At the GGA-PBEsol level, the (100) surface plane of KLaTiO₄ [P4/nmm] (slab thickness = 7.6 Å) shows a γ_surf of 0.8 J m-2.
At the GGA-PBEsol level, the (11-20) surface of ScTaC2 [R-3m] (4.8 Å film) shows a γ_surf of 3.6 J m-2.
According to GGA-PBE, the (11-20) surface of TaSi2C2Sn [P3m1] (7.8 Å film) has a γ_surf of 1.5 J m-2.
According to SevenNet-0 (machine-learned potential), the (11-20) surface of CdHgS2 [P3m1] (8.4 Å film) has a γ_surf of 0.2 J m-2.